| formula | symmetry | system | functional | remark | result |
|---|---|---|---|---|---|
| clean Si₀.₅Ge₀.₅(100)-p(2×2) with buckled dimers | - | C atom (bonded to 2 C and O) of intact adsorbed acetylacetone (enol), coverage 0.82 per nm² | HSE06 ΔSCF on r2SCAN+rVV10 geometries | one random arrangement of the alloy; less sure, as electrons probably drifted into a level that the hole pulls down | C 1s BE (vs. E_vac of the adsorbate-free surface, one-point calibration to experiment) 290.89 eV |
| GaAlAs₂:Cd (P-4m2, [Cd] = 3.4×10²⁰ cm⁻³, 3.12% of Ga sites) | - | ordered alloy, periodic array of neutral dopants, at the undoped r2SCAN lattice, no spin-orbit coupling | LAK on r2SCAN geometries | not checked against measurements | valence band maximum relative to the Fermi level 0.109 eV; E_C − E_F 1.867 eV |
| indium gallium oxide (amorphous, 1 In per 5 Ga) | - | O atom (bonded to 3 Ga; 3.74 Å from the defect) at interstitial H (charge +1; as a hydroxyl; nearest metals Ga at 2.4 Å, Ga at 2.5 Å, In at 2.5 Å, Ga at 2.7 Å and Ga at 3.3 Å) | LAK on r2SCAN geometries | such values missed their lab check; a learned potential made the glass | ¹⁷O quadrupole coupling constant (C_Q) 6.24 MHz |
| A-lanthanum oxide | - | manganese interstitial defect, with the pure elements as reservoirs | r2SCAN with HSE06 band edges | a lower state may be missing; not checked against measurements | formation energy with the Fermi level at midgap 1.73 eV; lowest-formation-energy charge state at midgap 2 e |
| gallium zinc oxide (amorphous, 5 Ga per 1 Zn) | - | O atom (bonded to 2 Ga and 1 Zn; 3.21 Å from the defect) at an O vacancy holding two H (charge 0; as two H on metals; the missing O was bonded to 3 Ga; nearest metals Ga at 1.9 Å, Ga at 2.1 Å, Ga at 2.6 Å, Ga at 3.0 Å and Ga at 3.4 Å) | LAK on r2SCAN geometries | such values missed their lab check; a learned potential made the glass | ¹⁷O quadrupole coupling constant (C_Q) 4.89 MHz |
| Pt(CH3)3Cp adsorbed on Si-terminated PtSi(011) (axes b < a < c) precovered with 3.8 N(CH3)2 per nm² | - | 1.58 nm² cell | rev-vdW-DF2 | - | Bader net charge Q_ads -0.01 e; ΔΦ_ads 0.13 eV; highest-frequency harmonic mode of the adsorbate 3160 cm-1 |
| surface step Ru(acac)2(CO)₂* → Ru(CH₃C(O)CHC(CH₂)O)(acac)(CO)₂* + H* on a slab of Ru(101̄5) carrying 5.9 preadsorbed Si atoms per nm² | - | 1.69 nm² cell, acac: acetylacetonate | rev-vdW-DF2 | - | stretched C-H bond length in the TS geometry (bond breaking) 1.50 Å; imaginary frequency of the transition state (magnitude, rigid slab) 668 cm-1; q_Bader(ads) at the TS -1.28 e; ΔZPE‡ (forward) -0.17 eV |
| ZrCl4 adsorbed on InP(100)-(2×2), ending in P dimers with one H each | - | coverage 0.72 per nm², intact | HSE06-D3//r2SCAN+rVV10 | not checked against measurements | E_ads (negative for stable adsorption) -1.58 eV |
| monoclinic arsenic telluride | - | cobalt interstitial defect | r2SCAN+rVV10 | a lower state may be missing | no. of unpaired e⁻ (charge +3) 0.0; no. of unpaired e⁻ (charge +1) 0.0; no. of unpaired e⁻ (charge 0) 1; no. of unpaired e⁻ (charge -1) 0.0 |
| tetragonal diplatinum silicide (Pt₂Si) | I4/mmm | freestanding 0.66-nm-thick (101)-oriented thin film, 6 atomic layers, both faces Pt-terminated and cut 0.82 Å above the next Si layer, 300 K, current along [1-1-1] | DFT (r2SCAN) | not checked against measurements | width-normalised Sharvin conductance G_Sh/W 4.18 G₀/nm; area-normalized ballistic conductance 0.492 ×10¹⁵ S/m²; Sharvin conductance per unit area relative to the bulk value 0.612; conductivity relative to bulk at the same constant relaxation time 0.544 |
| the transition state of the gas-phase reaction WCl5 + Si(NH2)(OSiH3)3 → W(NHSi(OSiH3)3)Cl4 + HCl | - | doublet path; second reactant: a molecular model of an amino group on oxide; surface modeled: silicon oxynitride | ωB97X-D3(BJ) | - | absolute value of the imaginary frequency 579 cm-1; Hirshfeld charge of the first reactant fragment 0.06 e; N_α − N_β on the first reactant fragment 0.99 |
| bare bixbyite In₂O₃(111) surface | - | ligand transfer O* + CF4 → O-CF3* + F*, which hands F to a top In atom (originally bonded to 5 O), 1.78 nm² cell | r2SCAN+rVV10 | - | Bader charge on the reacting In atom in the transition state 1.99 e; Bader charge on the reacting O atom in the transition state -1.12 e; Bader charge on the reacting C atom in the transition state 2.34 e; Bader charge on the reacting F atom in the transition state -0.63 e |
| tetragonal dititanium nitride (Ti₂N) | P4₂/mnm | antimony diffusion via vacancies, on Ti's site, paired with a vacancy of Ti | PBEsol on r2SCAN geometries | not checked against measurements; may not be converged with the cell's size; the host rearranges differently round the pair and the lone vacancy | E_b(solute–vacancy), with E_b > 0 for attraction 2.28 eV |
| bare anatase TiO2(101) | - | C atom (bonded to 3 H and Si; one of 2 alike) of intact adsorbed SiMe2(NMe2)2, coverage 0.86 per nm² | PBEsol ΔSCF on r2SCAN+rVV10 geometries | its lab check passed, but had no case like this | C 1s BE (vs. E_vac of the adsorbate-free surface, one-point calibration to experiment) 289.82 eV |
| gas-phase protolysis Ta((CH3)3CN)(N(CH3)2)3 + CH3OH → Ta((CH3)3CN)(N(CH3)2)2(CH3O) + HN(CH3)2 | - | - | r2SCAN-D4//ωB97X-D3(BJ) | the same calculation in ωB97M-V missed its lab check on transition metals' reaction enthalpies | reaction enthalpy ΔH_r (298 K) -60.1 kJ/mol |
| scission of the Si–P linkage in Si(OH)₃–PH₂ (cluster representing Si:P) by the HF₂⁻ anion in water | - | 3 further explicit waters, etchant at 1 mol/L, associative path | ωB97M-V/C-PCM//B3LYP-D4 | this method missed its lab check | Gibbs free energy of activation ΔG‡ at 25 °C for the greatest climb from the reactants or any previously reached minimum 44.9 kJ/mol; log10 of the Eyring rate constant per bond (s⁻¹) at 25 °C and 1 M etchant 4.9 |